NiAl (nickel monoaluminide) (Pm-3m), randomly distributed Cu_Ni substitutional defects, 6.1 per 100 lattice sites, or 12% of the Ni sites, atoms at rest, averaged over directions by LDA + Kubo-Greenwood on PBEsol geometries -> residual (zero-temperature) resistivity 3.6 micro-ohm cm, ρ_res/c (c = defect concentration) 0.59 μΩ cm per % of sites
gas-phase dissociative ionization e⁻ + La(OH)(OiPr)2 → La(OH)(OiPr) + OiPr⁺ (rearranged) + 2 e⁻ by B2GP-PLYP-D3(BJ)//ωB97X-D3(BJ) (remark: not checked against measurements) -> thermodynamic energy threshold E_thr at 0 K 10.33 eV
monoclinic ZrO2 (P21/c), Mn on Zr's site, charge -1, spin 2, about C1 symmetry, nucleus: O with 1 Mn at 1.93 Å and 2 Zr at 2.06 Å, 1.93 Å from the atom with the most spin by r2SCAN on HSE06 geometries (remark: in a test radical the isotropic part was over 25% off the all-electron value) -> ¹⁷O A_iso -1.38 MHz, anisotropic part b of the ¹⁷O hyperfine interaction (A∥ = a_iso + 2b) 1.94 MHz
lone In adatom at a step of Mo(110) whose edge runs along a close-packed row by transition-state theory on PBEsol with r2SCAN+rVV10's prefactor (remark: the same calculation in r2SCAN+rVV10 missed its lab check on barriers; the prefactor is assumed, and may be tenfold off) -> kex,down per path (T = 25 °C) 1e-07 s⁻¹, kex,down per path (T = 100 °C) 0.00077 s⁻¹, kex,down per path (T = 250 °C) 20 s⁻¹, kex,down per path (T = 400 °C) 5500 s⁻¹
T-phase (P42/nmc) Hf0.5Zr0.5O2 (100) film with 8 layers of metal ions and vacuum on both sides, indexed on a 3.6 × 3.6 × 5.2 Å cell, Hf and Zr in alternate planes, with 4 H2O taken up on each face per 37 Å² cell by one-shot HSE06 on r2SCAN+rVV10 orbitals and geometries (remark: not checked against measurements; the bare film is only metastable; it may have no barrier to the lower form; some molecules are loosely bound and turn easily; sensitive to the arrangement of H; only metastable) -> ΔIP vs. bare film (bulk VBM reference, mean of both surfaces) 0.14 eV
wurtzite zinc(II) oxide, Ru replacing Zn, net spin 5 μB at charge +1 and 4 μB at charge 0 by HSE06 + one-dimensional multiphonon theory (remark: such values missed their lab check badly, and real capture can be far faster) -> hole capture cross-section σp at room temperature via direct multiphonon emission, defect charge q = 0 before capture 3.9e-23 cm², hole capture cross-section σp at 150 K via direct multiphonon emission, defect charge q = 0 before capture 2.3e-24 cm², hole capture cross-section σp at 450 K via direct multiphonon emission, defect charge q = 0 before capture 4.9e-22 cm², direct multiphonon rate coefficient for hole capture at room temperature into the defect with initial charge q = 0 3.5e-16 cm³/s, Ea of the hole-capture cross-section σp(T) around 300 K (initial charge state q = 0) 0.15 eV
In at the Σ13 (510)[001] symmetric tilt grain boundary in fcc Cu, one solute atom per 0.98 nm² by r²SCAN (remark: not checked against measurements) -> free-surface segregation energy, ΔE_seg^FS, relative to substitutional solute in bulk Cu, with the solute where cleavage leaves it (negative = segregation favored) -1.24 eV
AlClI adsorbed on Al/Cu-terminated θ-CuAl2 (101) slab by optB88-vdW//rev-vdW-DF2 (remark: the same calculation in rev-vdW-DF2 missed its lab check) -> formation energy referenced to solid Al and gas-phase HCl, HI and H2 -3.25 eV
diamond cubic Si (Fd-3m), Au on Si's site next to Ga on Si's site, charge -1, spin 1/2, about Cs symmetry, nucleus: Si with 4 Si at 2.32 to 2.36 Å, 4.69 Å from the atom with the most spin, mean of 2 alike by DD-PBE0 on HSE06 geometries -> Voronoi spin population of the atom 0.016 electrons
rutile GeO2 (P42/mnm) with F/(F+O) = 2.08% (1.5×10²¹ cm⁻³), periodic array of neutral dopants, at the undoped r2SCAN lattice, no spin-orbit coupling by TASK on r2SCAN geometries (remark: not checked against measurements) -> free-electron density normalized to the dopant density (n/N_dop) 1
Pt atom inserted into amorphous Hf41Si11N48, relaxed from the largest voids, mean over sites by PBEsol on r2SCAN geometries (remark: the same calculation in r2SCAN missed its lab check; a learned potential made the glass; single hops understate the barrier to diffusion) -> activation energy of the lowest-barrier elementary jump 1.41 eV, saddle-point solution energy of the lowest-barrier hop vs. bulk Pt 0.51 eV
InP (F-43m) at a substitutional Sb doping level of 6.1×10²⁰ cm⁻³ (P-site dopant fraction x = 3.12%), periodic array of neutral dopants, at the undoped r2SCAN+rVV10 lattice, no spin-orbit coupling by LAK on r2SCAN geometries (remark: not checked against measurements) -> cell volume times rms matrix element of the dopant potential between conduction states separated by 0.93 Å⁻¹ and lying 0.90 eV from the band edge 57 eV Å³
amorphous In-Ga-Zn oxide (In:Ga:Zn = 3:1:1), O atom (bonded to 2 In and 1 Ga; 3.60 Å from the defect) at an O vacancy holding one H (charge +1; as H on metal; the missing O was bonded to 2 In and 2 Zn; nearest metals Zn at 1.7 Å, Zn at 1.8 Å, In at 2.5 Å, In at 2.7 Å and Zn at 3.6 Å) by r²SCAN (remark: not checked against measurements; a learned potential made the glass; without the cell's charged background, about 0.2 eV higher per unit of positive charge; with the core hole its sign may differ) -> initial-state O 1s core-level binding energy shift relative to the O average in the defect-free film 0.39 eV, defect-induced initial-state shift in the O 1s binding energy of the same atom 0.01 eV
dangling bond on a Ga atom bonded to three N, with O added, near the interface of SiO2 on the polar orientations of Al0.25Ga0.75N, 0.6 Å into the Al0.25Ga0.75N from interface 1, the metal face, (0001), of Al0.25Ga0.75N against SiO2 by HISS (remark: one site in one model; a metastable level in HSE06; a lower structure may be missing; the passivant also bonds to other atoms; the same calculation in HSE06 missed its lab check) -> (0/-1) charge transition level above the VBM of Al0.25Ga0.75N 1.42 eV
AlOs (Pm-3m), vacancy-mediated migration of Sb, on Os's site, paired with a vacancy of Os, rich limits set by the pure elements or spontaneous vacancies, ignoring other compounds by r²SCAN (remark: this method missed its lab check; an upper bound; diffusion in real samples may be far faster) -> Os-rich activation energy for diffusion via equilibrium vacancies 4.30 eV, Al-rich activation energy for diffusion via equilibrium vacancies 3.42 eV
amorphous In-Ga-Zn oxide (In:Ga:Zn = 4:1:1), O atom (bonded to 2 In and 2 Zn at 2.07 to 2.15 Å), defect-free, quenched sample 7 by r2SCAN with semicore states (remark: such values missed their lab check; a learned potential made the glass) -> nuclear quadrupole coupling constant C_Q of ¹⁷O -1.96 MHz
Mo3Si (trimolybdenum silicide) (Pm-3n), B bound to the Mo vacancy by PBEsol on rescaled r2SCAN geometries (remark: not checked against measurements) -> log10 of the vacancy concentration per host atom required to trap 50% of the B at 100 °C -48.1, log10 of the vacancy concentration per host atom required to trap 50% of the B at 400 °C -26.9, log10 of the vacancy concentration per host atom required to trap 50% of the B at 800 °C -17.0
AuAl2 (purple gold) (Fm-3m), Cr replacing Al, rich limits set by the pure elements or spontaneous vacancies, ignoring other compounds by optB86b-vdW on r2SCAN geometries (remark: not checked against measurements) -> dissolution energy of Cr from bulk Cr (Au-rich) 1.06 eV, dissolution energy of Cr from bulk Cr (Al-rich) 1.72 eV
wurtzite aluminum nitride (P63mc), Ga replacing Al adjacent to Y replacing Al, charge +1, spin 1/2, about C1 symmetry, nucleus: Y with 5 N at 2.14 to 2.85 Å, part of the defect, 2.2 Å from the atom with the most spin by PBEsol on HSE06 geometries -> Voronoi spin population of the atom 0.046 electrons
gaseous 4-NCC6H4NH2, name: 4-aminobenzonitrile by binary-encounter-Bethe (BEB) theory on G0W0 levels//ωB97X-D3(BJ) (remark: this method missed its lab check) -> peak value of the total electron ionisation cross-section Q_ion 18.9 Å²
I-precovered (5.6 atoms/nm²) Si termination of tetragonal WSi2(112) with one H adatom added, 1.24 nm² cell by rev-vdW-DF2 (remark: the surface itself rearranges; the layer has a lower arrangement that the search missed; may include a further rebuilding of the surface) -> nearest-neighbour H_ads–W_surf distance 1.74 Å
IrAl3 (P63/mmc), isolated [0001] wire in vacuum, 0.82 nm in diameter,, 27 atoms per repeat, as Al20Ir7, 300 K, current along the wire by PBEsol on rescaled r2SCAN geometries (remark: not checked against measurements; partly reconstructed from the ideal cut) -> ballistic conductance Gb 2.43 G₀, area-specific ballistic conductance G_bal/A 0.353 ×10¹⁵ S/m², ballistic G/A as a fraction of the bulk value 0.901, (σ/τ)/(σ/τ)_bulk at equal constant τ 0.690
gas-phase abstraction Si(CH3)3(N(CH3)2) + O → Si(CH3)3(N(CH2)(CH3)) + OH by r2SCAN-D4//ωB97X-D3(BJ) (remark: the same calculation in ωB97M-V missed its lab check on activation energies) -> enthalpy of activation at 298 K (triplet pathway, from separated reactants) -43.2 kJ mol⁻¹
4H-SiC (P63mc), Cd on Si's site, 4H polytype, charge -1, spin 1/2, on the hexagonal site of Si, about C1 symmetry, nucleus: Cd with 4 C at 2.13 to 2.22 Å, part of the defect, 2.22 Å from the atom with the most spin by HSE (remark: the isotropic part lacks core polarization) -> A_iso(¹¹¹Cd) 285 MHz, anisotropic ¹¹¹Cd hyperfine coupling constant b (A∥ = a + 2b) -77.8 MHz
reaction 3 MoO2Br2(g) + 12 SiH3Cl(g) → MoSi2(s) + 2 MoOBr3(g) + 6 SiCl2(g) + 4 SiO(g) + 18 H2(g) by ωB97M-V with measured sublimation enthalpies and rev-vdW-DF2's formation energy of the solid (remark: this method missed its lab check) -> ΔrH(298 K) 9.72 eV
RhAl (rhodium aluminide) (Pm-3m), in shear on (110) along [001], other stresses relaxed by r²SCAN (remark: past the first instability in r2SCAN) -> τ_true(γ = 21%) 17.1 GPa, τ_true(γ = 24.5%) 17.7 GPa, τ_true(γ = 28%) 17.9 GPa, τ_true(γ = 31.5%) 17.5 GPa, τ_true(γ = 35%) 16.7 GPa
TaN (tantalum mononitride) (P-62m), W in solid solution, rich limits set by the pure elements or spontaneous vacancies, ignoring other compounds by r²SCAN (remark: not checked against measurements; may not be converged with the cell's size; this route is in doubt) -> equilibrium activation energy for diffusion by the interstitial mechanism, relative to its most stable site (Ta-rich limit) 10.69 eV, equilibrium activation energy for diffusion by the interstitial mechanism, relative to its most stable site (N-rich limit) 13.39 eV
luzonite Ga3AlAs4 (P-43m), interstitial Ti, an ordered alloy by DD-RSH-CAM (remark: a lower state may be missing; less sure for a partly filled d or f shell; this method missed its lab check) -> ε(+2/+1) − Ev 0.78 eV, Ec − ε(+2/+1) 1.11 eV
Ta(NMe2)5 adsorbed on Ge(100)-(2×1), with one OH and one H on each dimer, and every OH on the same side of the row, coverage 0.78 per nm², intact by ωB97M-V//r2SCAN+rVV10 (remark: not checked against measurements; at best metastable, as a reacted form is lower in r2SCAN+rVV10) -> E_ads (negative for stable adsorption) -1.17 eV
the reaction Ir(CH2CHCH2)3* → Ir(CH2CHCH2)2* + CH2CHCH2* on Ir(111) precovered with 5.0 O per nm², 1.61 nm² cell by harmonic transition-state theory on RPBE//rev-vdW-DF2 (remark: DFT didn't follow the whole path; may be too fast, as any rise to the separated fragments isn't counted; the reactant is unbound in this method, so this means little) -> decadic logarithm of the forward rate coefficient in s⁻¹ at 200 °C 8.3, decadic logarithm of the forward rate coefficient in s⁻¹ at 300 °C 9.1, decadic logarithm of the forward rate coefficient in s⁻¹ at 400 °C 9.6
HI_ads + O_ads -> OH_ads + I_ads on CoSi2(110) (mixed Co/Si-terminated) by harmonic transition-state theory on optB88-vdW//rev-vdW-DF2 (remark: the same calculation in rev-vdW-DF2 missed its lab check on barriers; a lower minimum lies just before the saddle) -> log10 of the forward reaction rate per site in s⁻¹ at unit coverages and 200 °C 12.7, log10 of the forward reaction rate per site in s⁻¹ at unit coverages and 300 °C 12.6, log10 of the forward reaction rate per site in s⁻¹ at unit coverages and 400 °C 12.4
Cl transfer to the surface (NiCl2* → NiCl* + Cl*) on the Si-terminated NiSi2(111) slab with a preadsorbed I layer of 6.1 atoms nm⁻², 1.15 nm² cell by harmonic transition-state theory on rev-vdW-DF2 (remark: this method missed its lab check on clean surfaces' barriers; a bond is so stretched that an adsorbate may be little more than its pieces; further bonds break past the saddle) -> decadic logarithm of the forward rate coefficient in s⁻¹ at 200 °C 11.4, decadic logarithm of the forward rate coefficient in s⁻¹ at 300 °C 11.5, decadic logarithm of the forward rate coefficient in s⁻¹ at 400 °C 11.6